crystal, symmetry, system, method, remark, result, experimental value
Al2Cu, Immm, "(001) surface, 4.1 Å film", GGA-PBEsol, -, ⟨dNN⟩ 2.697 Å; film thickness t from the outermost nuclear positions 2.727 Å; shortest interatomic contact 2.697 Å, -
MgO, P42/mnm, "(100) surface, 11.1 Å film", GGA-PBE, -, E_vac − E_CBM 2.49 eV, MgO (Fm-3m): electron affinity = 1 eV
Fe6SSe5, "Pm, monoclinic", "atomically thin sheet, N = 2 layers", rev-vdW-DF2, doubtful, N(E) within ~0.2 eV of EF 0.686 states/eV per atom, -
ZrNbCN, R3m, "neutral Zr vacancy, 28-atom cell", r²SCAN, -, average outward breathing displacement of the defect's nearest neighbours 0.064 Å; maximum host-atom displacement 0.173 Å, -
Sn4Ge4Te9S3, "P1, triclinic", -, PBE0, -, calculated bandgap 1.49 eV, -
Mg3HgSTe3(11-20), "P3m1, trigonal", 6.7 Å thick layer, GGA-PBEsol, -, surface energy 0.30 J m⁻², -
CsTlClI(110), "P4mm, tetragonal", 17.1 Å thick layer, GGA-PBEsol, -, E_vac − E_CBM 2.22 eV, -
InGa2N3, "Cmc2_1, orthorhombic", -, r2SCAN+D3(BJ), -, calculated bandgap 1.31 eV, -
WNbS2Se2, "P3m1, trigonal", "neutral Li interstitial (Li(i)), 24-atom simulation cell", PBE+D3(BJ), -, maximum host-atom displacement 0.085 Å, -
Hf3WSi8, "Amm2, orthorhombic", "Ta on the Hf site (TaHf) (site 2 of 2), sublattice concentration 1/12", DFT-LDA, "doubtful: the cells may differ in a second way, such as a distortion that only some of them made, so their differences needn't come from the stated change", N(E) within ~0.4 eV of EF 0.378 states/eV per atom, -
C40 tantalum disilicide, -, -, DFT-LDA, doubtful: it includes the strain energy of another functional's geometry, E_form -0.56 eV atom⁻¹, formation enthalpy = -116 kJ/mol (298 K)
GaBAsSb, R3m, -, GGA-PBEsol, -, E_form 0.07 eV atom⁻¹, -
Ta, Im-3m, "(001) surface, 14.8 Å film", GGA-PBEsol, -, ⟨dNN⟩ 2.788 Å; film thickness t from the outermost nuclear positions 12.79 Å; shortest interatomic contact 2.731 Å, -
HfZr2N3(001), "I4/mmm, tetragonal", 6.8 Å thick layer, GGA-PBEsol, -, surface energy 1.66 J m⁻², -
Li4CdP2(11-20), "R-3m, rhombohedral", 6.6 Å thick layer, HSE06@PBE, -, ionization potential 4.70 eV, -
W3Te5Se, -, atomically thin sheet, GGA-PBEsol, -, mean 2D Young's modulus 98.93 N/m, -
zinc tungsten oxide (ZnWO4), "P2/c, monoclinic", "(001) face, 5.0 Å thick layer", HSE06@PBE, -, E_vac − E_CBM 3.37 eV, -
C2Si, "P3m1, trigonal", -, GGA-PBE, -, lattice constant a 2.944 Å; c-axis length 7.221 Å; crystallographic density Dx 3.193 g/cm^3; ⟨dNN⟩ 1.727 Å; shortest interatomic contact 1.540 Å, -
CaMgF4(010), "Cmmm, orthorhombic", 10.7 Å thick layer, PET-MAD-S 1.6 (machine-learned potential), -, surface energy 0.61 J m⁻², -
B20 osmium monosilicide, -, -, r²SCAN, -, lattice constant a 4.765 Å; crystallographic density Dx 13.41 g/cm^3; ⟨dNN⟩ 2.376 Å; shortest interatomic contact 2.376 Å, "a = 4.729 Å (cubic FeSi type, 300 K), density = 13.71 g/cm³ (FeSi type)"
Hf2ZrTiS8, -, "neutral vacant S site (VS) (next to 1 Hf and 2 Ti) in a sheet, 36-atom simulation cell", r²SCAN, "doubtful: the moment doesn't fit the electron count, so bands are partly filled on this k-mesh", cell spin magnetic moment 1.5 μB; largest on-site spin moment 0.511 μB, -
Pt2Si3C3Sn2, "P3m1, trigonal", "B on the C site (BC) (next to 1 Si), sublattice concentration 1/12", GGA-PBEsol, -, N(E) within ~0.4 eV of EF 0.242 states/eV per atom, -
yttrium monobromide (YBr), "P-3m1, trigonal", "atomically thin sheet, N = 3 layers", DFT-LDA, -, work function φ 4.74 eV, -
AlB2N3, "Cmc2_1, orthorhombic", -, revPBE, doubtful: it includes the strain energy of another functional's geometry, E_form -0.97 eV atom⁻¹, -